Q: What does r²SCAN give for orthorhombic NbFeB2 (Pnma, no. 62)?
A: The average Bader volume per Nb atom is 11.8 Å^3, the average Bader volume per Fe atom is 10.0 Å^3 and the average Bader volume per B atom is 8.7 Å^3.

Task: estimate the r²SCAN result for LaMg6Ag2 (P4/mmm).
Answer: average Bader volume per La atom 26.0 Å^3, average Bader volume per Mg atom 17.4 Å^3 and average Bader volume per Ag atom 40.2 Å^3

Task: estimate the r²SCAN result for hexagonal Ti6RhSn2 (P-62m, no. 189).
Answer: hyperbolic bandwidth 0.00 eV and mean imaginary dielectric constant ε₂ due to interband transitions at wavelengths of 800 to 2500 nm 32

Task: estimate the r²SCAN result for the 119Sn nuclear gamma resonance (NGR) spectrum of monoclinic SrLa7Cu4Sn4O24 (Pm, no. 6).
Answer: ⟨δ⟩ relative to CaSnO3 or SnO2 0.14 mm/s

Task: estimate the r2SCAN+rVV10 result for tetragonal SrAg2Sb2 (P4/nmm, no. 129).
Answer: density of states at the Fermi level with spin-orbit coupling 0.26 per eV per atom

Task: estimate the r²SCAN result for cubic LiScPdAl (F-43m, no. 216).
Answer: real dielectric function ε1(633 nm) 4.8 and imaginary relative permittivity (2nk) at 633 nm 22

Q: What does r²SCAN give for tetragonal BaMg4In8 (I4/mmm, no. 139)?
A: The modulus of rigidity (G) is 16.3 GPa, the Young's modulus is 43.1 GPa, the ν is 0.33, the theoretical density is 5.73 g/cm3, the bulk modulus of elasticity is 40.9 GPa and the universal anisotropy is 0.01.

Q: What does r2SCAN+rVV10 give for rhombohedral PtSiBi (R-3m, no. 166)?
A: The unscreened intraband plasma energy is 6.12 eV, the minimum unscreened ħω_p over polarizations is 4.62 eV, the lowest-energy plasmon is 17.53 eV, the −ε1/ε2 at 633 nm is 0.21, the opaque-surface solar absorptance α_sol is 35 % and the luminous transmittance T_lum for a 10 nm thin film is 24 %.